Simulation summary

harmonic transition-state theory on r2SCAN+rVV10//rev-vdW-DF2 predicts that the reaction SiH3N(CH3)2* → SiH2N(CH3)2* + H* on Si-terminated PtSi(011) (axes b < a < c) precovered with 3.8 CH2CHCH2 per nm² (surface cell area 1.58 nm²) (remark: the same calculation in rev-vdW-DF2 missed its lab check on clean surfaces' barriers; may be too fast, as any rise to the separated fragments isn't counted) has a log10(kf/s⁻¹) at 200 °C of 6.6, a log10(kf/s⁻¹) at 300 °C of 7.1 and a log10(kf/s⁻¹) at 400 °C of 7.5.
r2SCAN gives an H atom (neighbours Zn at 1.79 Å (which has 4 O), In at 2.03 Å (4 O); nearest O at 2.67 and 2.70 Å) at an O vacancy with one H 2.6 Å away (charge 0; as H on metal; the missing O was bonded to 3 In; the metals nearest to the vacant site are In at 2.0 Å, In at 2.1 Å, In at 2.3 Å, Zn at 3.3 Å and Zn at 3.3 Å) in amorphous In-Zn oxide (In:Zn = 5:1) (remark: not checked against measurements; a learned potential made the glass; it may ionize in a larger cell; this form is never the stable one in HSE06) a one-third of the trace of the ¹H hyperfine tensor of 39.8 MHz, a principal value of A(¹H) with the smallest magnitude of 38.6 MHz, a ¹H hyperfine coupling tensor principal component (intermediate in magnitude) of 38.9 MHz and a principal value of A(¹H) with the largest magnitude of 41.8 MHz.